1. potassium hexafluorouranate(IV) (P-62m), (10-10) surface plane, slab thickness = 5.7 Å: HISS magnetic moment per atom 0.22 Bohr magnetons per atom
2. tetragonal Rb<sub>4</sub>NaAgLi<sub>2</sub>Te<sub>4</sub> (I-42m): MGGAC (remark: doubtful) directionally averaged hole effective mass (harmonic mean) 0.977 m_e
3. Ag2TeI4 (I4/m), (100) surface, 8.0 Å film: r2SCAN nearest-neighbor distance averaged over all atoms 2.771 Å, separation of the film's two opposite outermost atomic planes 7.643 Å, shortest interatomic distance d<sub>min</sub> 2.721 Å
4. orthorhombic Sc<sub>2</sub>S<sub>3</sub> (001) surface (Fddd), 5.5 Å film: PET-MAD-S 1.6 (machine-learned potential) specific surface energy 0.68 J m-2
5. tetragonal Ag<sub>5</sub>Al (P4/mmm), Al<sub>i</sub><sup>×</sup> center, 24-atom cell, Ag-rich: HSE06 (remark: doubtful: it includes the strain energy of another functional's geometry) defect formation energy 2.70 eV
6. Hf2Zr2S5Se3 (P3m1), As substituting for S (site 5 of 5), 1 in 15: SevenNet-l3i5+D3(BJ) (machine-learned potential) substitution energy E<sub>sub</sub> 2.39 eV
7. monoclinic Zr<sub>5</sub>Ru (C2/m), Ti<sub>Zr</sub> center (13-fold site), 1 in 30: PET-MAD-S 1.6 (machine-learned potential) substitution energy E<sub>sub</sub> 0.19 eV
8. rhombohedral Hf<sub>3</sub>NbAl<sub>8</sub> (R3m), V<sub>Hf</sub><sup>×</sup> center (next to 12 Al and 4 Hf), 48-atom cell: r²SCAN+SOC average DOS within approximately ±0.4 eV of the Fermi level 0.396 states/eV per atom
9. KNa2VO4 (I-42m), (100) surface, 5.7 Å film: vdW-DF-cx VBM depth below vacuum 5.41 eV
10. tetragonal SrRhGe<sub>3</sub> (I4mm), V<sub>Ge</sub><sup>×</sup> center (4-fold site), 25-atom cell: r2SCAN average displacement of first-nearest-neighbor atoms away from the defect site 0.094 Å, maximum host-atom displacement Δr<sub>max</sub> 0.123 Å
11. monoclinic TiCuAu<sub>8</sub> (C2/m): SG4 average DOS within approximately ±0.4 eV of the Fermi level 0.453 states/eV per atom
12. cubic W<sub>3</sub>Ni<sub>2</sub>N (P4<sub>1</sub>32), N<sub>Ni</sub><sup>×</sup> center, 24-atom cell, from the pure elements: r2SCAN defect formation energy 3.43 eV
13. orthorhombic Ba<sub>5</sub>Au<sub>2</sub>Bi (Fmmm), Rb<sub>Ba</sub> center (14-fold site), 1 in 20: PET-OMat-S (machine-learned potential) substitution energy E<sub>sub</sub> 0.46 eV
14. SrPd2As4 (I4/mmm): r2SCAN average DOS within approximately ±0.4 eV of the Fermi level 0.310 states/eV per atom, arithmetic mean of the Voigt and Reuss shear moduli 16.81 GPa, aggregate Young's modulus Y (VRH) 47.02 GPa, elastic stiffness constant C<sub>11</sub> 125.2 GPa, elastic stiffness constant C<sub>12</sub> 46.34 GPa, elastic stiffness constant C<sub>13</sub> 59.60 GPa
15. MgHfZn (P4/nmm), (100) surface, 6.4 Å film: r²SCAN+SOC average DOS within approximately ±0.2 eV of the Fermi level 0.694 states/eV per atom
16. CuSnSb2 (I-42d), neutral Sn vacancy, 32-atom cell, from the pure elements: PET-OMAD-S (machine-learned potential) defect formation energy 1.81 eV
17. D019 Fe3Ge (P63/mmc), Mn substituting for Ge, 1 in 6: HISS average DOS within approximately ±0.4 eV of the Fermi level 0.289 states/eV per atom, spin polarisation near the Fermi level -18.91 %, total magnetization of the cell 52.96 μB, maximum site-projected spin moment 3.899 μB
18. monoclinic BaSr<sub>2</sub>TeS<sub>2</sub> (Cc): PBEsol bulk modulus B<sub>0</sub> 43 GPa
19. rhombohedral Cu<sub>7</sub>Al (11-20) surface (R-3m), 6.4 Å film: HSE06 calculated E<sub>g</sub> 0.00 eV
20. monoclinic MgZnSiO<sub>4</sub> (Cm): rigid-ion Morse (force field) volume 11.2 A^3/atom
21. hexagonal Zr<sub>4</sub>ZnGaC<sub>2</sub> (P-6m2), Nb<sub>Zr</sub> center (site 1 of 2), 1 in 16: r2SCAN lattice constant a 3.314 Å, c lattice constant 14.18 Å, mean dopant–neighbour distance over the 3 closest atoms 2.184 Å, relative change in mean atomic volume -1.093 %
22. tetragonal Gd<sub>2</sub>Au<sub>2</sub>Sn (P4/mbm): HSE03 average DOS within approximately ±0.2 eV of the Fermi level 0.394 states/eV per atom, spin polarisation near the Fermi level -1.67 %, maximum site-projected spin moment 7.123 μB
23. triclinic Y<sub>3</sub>CuO<sub>6</sub> (P-1): HSE06 calculated E<sub>g</sub> 2.34 eV
24. tetragonal ordered Ta<sub>0.5</sub>Nb<sub>2.5</sub>Ir (P-4m2), Zr<sub>Nb</sub> center (site 2 of 2), 1 in 20: HISS average DOS within approximately ±0.4 eV of the Fermi level 0.380 states/eV per atom
25. orthorhombic MnPd<sub>5</sub>Ni<sub>6</sub> (Pmm2): BLYP average DOS within approximately ±0.4 eV of the Fermi level 1.442 states/eV per atom, spin polarisation near the Fermi level -44.44 %, maximum site-projected spin moment 3.215 μB
26. hexagonal Au<sub>3</sub>Ge (P6<sub>3</sub>/mmc): r²SCAN-L (remark: doubtful: it includes the strain energy of another functional's geometry) formation enthalpy 0.16 eV per atom
27. Ru7Co (P-6m2): N12 average DOS within approximately ±0.2 eV of the Fermi level 0.918 states/eV per atom, spin polarisation near the Fermi level -2.60 %, maximum site-projected spin moment 1.050 μB
28. Ti3Ta2NbRu6 (I4/mmm), neutral Ta-on-Ti antisite (site 1 of 2), 24-atom cell, from the pure elements: rev-vdW-DF2 (remark: doubtful: it includes the strain energy of another functional's geometry) defect formation energy 1.10 eV
29. tetragonal Cs<sub>2</sub>NaFeBr<sub>6</sub> (I4/mmm): AM05+U (remark: not the ground state) maximum site-projected spin moment 4.111 μB
30. CuCoNiO4 (Imma): r2SCAN lattice constant a 5.674 Å, lattice parameter b 5.723 Å, c lattice constant 8.022 Å
31. trigonal Mo<sub>3</sub>VS<sub>6</sub>Se<sub>2</sub> (P3m1), S<sub>Se</sub><sup>×</sup> center (site 1 of 2), 36-atom cell, from the pure elements: r²SCAN+D3(BJ) defect formation energy -0.53 eV
32. trigonal ordered In<sub>0.5</sub>Ga<sub>0.5</sub>P<sub>0.5</sub>Sb<sub>0.5</sub> (P3m1), Sn<sub>In</sub> center, 11.1% Sn: r2SCAN average DOS within approximately ±0.4 eV of the Fermi level 0.170 states/eV per atom